{"formula": "θ-Al2O3", "sg": "C2/m", "case": "Si on Al's site, charge 0, spin 1/2, on the Al site with 4 O at a mean 1.77 Å, about C1 symmetry, nucleus: Al with 6 O at 1.86 to 2.00 Å, 3.29 Å from the atom with the most spin", "xc": "HSE06 hybrid DFT", "remark": "this charge is never the stable one; the isotropic part lacks core polarization", "isotropic component of the aluminum-27 hyperfine interaction [MHz]": 47.5, "b(²⁷Al) = (A_∥ − A_iso)/2 [MHz]": 2.22}
{"formula": "AlN", "case": "Na substitutional on Al (Na(Al)), charge 0, spin 1, about Cs symmetry, nucleus: Al with 4 N at 1.87 to 1.88 Å, 1.88 Å from the atom with the most spin, mean of 2 alike", "xc": "PBEsol on HSE06 geometries", "remark": "the isotropic part lacks core polarization", "isotropic component of the aluminum-27 hyperfine interaction [MHz]": -10.9, "b(²⁷Al) = (A_∥ − A_iso)/2 [MHz]": 0.35}